First-principles data

At the r²SCAN+D3(BJ)-ATM level, HfZrVTe<sub>6</sub> (space group R3) shows a net magnetic moment μ of 0.19 μB per atom.
At the PBEsol+SOC level, Ga<sub>3</sub>P<sub>2</sub>As (space group R3) shows a calculated widest band gap in the vicinity of the Fermi level of 0.977 eV and a calculated HOMO-LUMO energy gap ΔE<sub>HL</sub> of 0.977 eV.
According to r²SCAN+D3(BJ)-ATM+SOC, the (110) facet of Mg<sub>2</sub>AuAg (space group Fm-3m) (d<sub>slab</sub> = 11.5 Å) has an average DOS within approximately ±0.2 eV of the Fermi level of 0.332 states/eV per atom.
According to GGA-PBEsol, TiMo2W3PtAl (space group P1) has a compression modulus of 257 GPa.